C (space group Fd-3m); r²SCAN; bulk modulus 451 GPa [experiment: bulk modulus = 443 GPa (diamond)]
YRhPdZn (space group F$\bar{4}$3m, cubic); SevenNet-0 (machine-learned potential); bulk modulus 115 GPa
Ba$_{2}$AuCu (space group Fm$\bar{3}$m, cubic); AM05; bulk modulus 31 GPa
SrMgGa$_{3}$ (space group I$\bar{4}$m2, tetragonal); PBEsol; bulk modulus 50 GPa
Hg$_{2}$Zn$_{2}$SeTe$_{3}$ (space group P$\bar{4}$m2, tetragonal); Stillinger-Weber (force field); bulk modulus 50 GPa
Cu$_{2}$InAlS$_{3}$Se (space group P1, triclinic); PET-MAD-S 1.6 (machine-learned potential); bulk modulus 71 GPa
Mg$_{2}$TiGa (space group P4/mmm, tetragonal); PBEsol; bulk modulus 74 GPa
Ce$_{3}$CrN (space group Pm$\bar{3}$m, cubic); PBEsol; bulk modulus 74 GPa
Sn$_{6}$Si$_{5}$Ge (space group Cm, monoclinic); PBEsol (remark: doubtful: it relaxed to a cell whose proportions differ from the given one's by over 8%); bulk modulus 60 GPa
CsNa$_{2}$As (space group Fm$\bar{3}$m, cubic); AM05; bulk modulus 21 GPa
In$_{2}$BiSe (space group R$\bar{3}$m, rhombohedral); PBEsol; bulk modulus 53 GPa
V2CdCl6 (space group C2/m); rVV10 (remark: not the ground state); bulk modulus 27 GPa
LaPtGe2Sn (space group I4mm); PBEsol; bulk modulus 98 GPa
TlMgScCl$_{6}$ (space group P312, trigonal); PET-OMat-S (machine-learned potential); bulk modulus 18 GPa
EuPtSn$_{2}$Si (space group I4mm, tetragonal); PET-OMat-S (machine-learned potential); bulk modulus 76 GPa
NiAuTe (space group F-43m); vdW-DF3-opt1; bulk modulus 115 GPa
HgCd$_{2}$S$_{3}$ (space group I$\bar{4}$m2, tetragonal); r²SCAN; bulk modulus 60 GPa
Mg$_{2}$AlNO$_{2}$ (space group Cmc2$_{1}$, orthorhombic); SevenNet-l3i5 (machine-learned potential); bulk modulus 128 GPa
La$_{2}$CuSi (space group Amm2, orthorhombic); SevenNet-0 (machine-learned potential); bulk modulus 54 GPa
YRuAl (space group P-6m2); PET-OMAD-S (machine-learned potential); bulk modulus 105 GPa
Sc2TeS (space group R3m); PBEsol; bulk modulus 90 GPa
CdSbO$_{2}$Cl (space group P2$_{1}$/m, monoclinic); PBEsol; bulk modulus 56 GPa
InGa3P2Bi2 (space group Pm); PET-OMat-S (machine-learned potential); bulk modulus 44 GPa
CdHg$_{3}$Se$_{2}$STe (space group Cm, monoclinic); Stillinger-Weber (force field); bulk modulus 52 GPa
SrRuHgH$_{6}$ (space group R3m, rhombohedral); PET-OMat-S+D3(BJ) (machine-learned potential); bulk modulus 44 GPa
Pd$_{2}$CuZn$_{5}$ (space group I4/mmm, tetragonal); MACE-MPA-0 (machine-learned potential); bulk modulus 114 GPa
SrLaInSn (space group F$\bar{4}$3m, cubic); PBEsol; bulk modulus 44 GPa
BaNi$_{2}$Cu$_{3}$ (space group P6/mmm, hexagonal); PBEsol; bulk modulus 103 GPa
Sr$_{3}$Be$_{3}$SbAs$_{2}$H$_{3}$ (space group R3, rhombohedral); HISS+SOC; bulk modulus 60 GPa
Cu$_{6}$SnGe (space group P$\bar{6}$m2, hexagonal); PBEsol; bulk modulus 138 GPa
BaZrN$_{2}$ (space group P4/nmm, tetragonal); PET-OMAD-S (machine-learned potential); bulk modulus 104 GPa
Ba$_{2}$SrCa (space group Cmmm, orthorhombic); PBEsol; bulk modulus 11 GPa